DFT results

When GaTe (space group R3m) (at 300 K) is calculated with r2SCAN+rVV10, the frequency ω at which the normalized cumulative κL reaches 50% is 43 cm⁻¹ and the frequency ω at which the normalized cumulative κL reaches 90% is 75 cm⁻¹.
When C6H6LiNO4 (space group No. 14) is calculated with r2SCAN+rVV10, the constant-volume specific heat (Cv, 298 K) is 1.16 J/g·K.